DFT results

Tl3TaSe2 (space group P-6m2) by r2SCAN+rVV10 → density 10.66 g/cc, decomposition energy ΔE_d (compound minus competing phases) 33 meV atom⁻¹, cohesive energy 3.96 eV per atom, total DOS at the Fermi energy 0.35 per eV per atom
CuBr (space group Fm-3m) by r2SCAN+rVV10 → density 6.34 g/cc, decomposition energy ΔE_d (compound minus competing phases) 174 meV atom⁻¹, cohesive energy 2.99 eV per atom; vs experiment: CuBr (F-43m): density 5 g/cm³, cohesive energy 133 kcal/mol (four-coordinate structure)
HgTeO3 (space group Pnma) by r²SCAN → density 7.76 g/cc, cohesive energy 3.06 eV per atom; vs experiment: HgTeO3 (phase not stated): density 7.66 g/cm³
CsZn4As3 (space group P4/mmm) by r²SCAN → density 5.51 g/cc
ScIn₄P₅S₂₀ (space group #5), no spin by r2SCAN+rVV10 → density 3.02 g/cc, cohesive energy 3.72 eV per atom
Cs2Al[B(OH)4](OH)4 (space group P-4) by r²SCAN → density 3.06 g/cc, decomposition energy ΔE_d (compound minus competing phases) 14 meV atom⁻¹, cohesive energy 4.32 eV per atom
CaPt₂Ge₂ (space group #139) by r²SCAN → density 10.08 g/cc, decomposition energy ΔE_d (compound minus competing phases) 69 meV atom⁻¹, cohesive energy 5.02 eV per atom, total DOS at the Fermi energy 0.47 per eV per atom
CePdGe (space group #62) by r²SCAN → density 8.42 g/cc, decomposition energy ΔE_d (compound minus competing phases) 23 meV atom⁻¹, cohesive energy 4.95 eV per atom, total DOS at the Fermi energy 1.07 per eV per atom
BaZn₂(PO₄)₂ (space group #14) by r²SCAN → density 3.96 g/cc, decomposition energy ΔE_d (compound minus competing phases) -35 meV atom⁻¹, cohesive energy 5.16 eV per atom
Li₃FeF₆ (space group #225) by r2SCAN+U → density 2.82 g/cc, decomposition energy ΔE_d (compound minus competing phases) 205 meV atom⁻¹
BaBiCuS3 (space group P4/nmm) by GGA-PBE → density 5.73 g/cc, decomposition energy ΔE_d (compound minus competing phases) 50 meV atom⁻¹, cohesive energy 3.74 eV per atom, total DOS at the Fermi energy 0.16 per eV per atom
ZrPtBi (space group #216) by r²SCAN → density 11.66 g/cc, cohesive energy 5.18 eV per atom, total DOS at the Fermi energy 1.209 per eV per atom
PrMgPd₂ (space group #123) by r²SCAN → density 7.88 g/cc, total DOS at the Fermi energy 0.406 per eV per atom
LaZn3Ga (space group I4mm) by GGA-PBEsol → density 7.13 g/cc, total DOS at the Fermi energy 0.39 per eV per atom
ThOs3Si2 (space group P6/mmm) by r²SCAN → density 14.29 g/cc, decomposition energy ΔE_d (compound minus competing phases) 152 meV atom⁻¹, cohesive energy 7.14 eV per atom, total DOS at the Fermi energy 0.79 per eV per atom
CsRu₂Sb₂ (space group #139) by r²SCAN → density 6.78 g/cc, decomposition energy ΔE_d (compound minus competing phases) 104 meV atom⁻¹, cohesive energy 3.90 eV per atom, total DOS at the Fermi energy 0.65 per eV per atom